Crystal & Space group & Case & Theory & Remark & Result \\
\hline
bilayer of H-MoSTe (S-Mo-Te from the bottom) on MoSe2 midway between AbA BaB and AbA CbC stacking & - & site letters run upward, cations lowercase and anions uppercase, layers constrained to equal in-plane lattice constants & HSE06-D3(BJ) on r²SCAN+rVV10 geometries & not checked against measurements; sensitive to the layer spacing, which this method didn't relax & total energy relative to the AbA BaB configuration 26.45 meV per unit cell \\
cubic Nb & Im$\bar{3}$m & Cu solute–vacancy exchange jump into a neighboring Nb site, jump distance 2.86 Å, fractional displacement (0.5, 0.5, 0.5) & RPBE & not checked against measurements & forward hop barrier 0.78 eV \\